DFT results

Crystal & System & Theory & Remark & Theoretical mean energy of the lowest majority-spin impurity band in the gap (above the valence band edge) [eV] & Theoretical bottom of the lowest majority-spin impurity band in the gap (above the valence band edge) [eV] & Theoretical top of the lowest majority-spin impurity band in the gap (above the valence band edge) [eV] & Filling of the lowest majority-spin impurity band in the gap [%] & Share on Mo of the lowest majority-spin impurity band in the gap [%] & Share on Mo's neighbors of the lowest majority-spin impurity band in the gap [%] \\
\hline
MgZnO₂ (Pmc2₁) containing 6.6×10²⁰ cm⁻³ Mo dopants on Zn sites (Mo occupancy of 3.12% of the Zn sites) & ordered alloy, periodic array of neutral dopants, at the undoped r2SCAN lattice, site symmetry 1, no spin-orbit coupling & TASK on r2SCAN geometries & not checked against measurements; another form is close in energy, and other methods may prefer it; its carriers are neither clearly free nor bound & 2.32 & 2.32 & 2.32 & 100 & 80 & 14 \\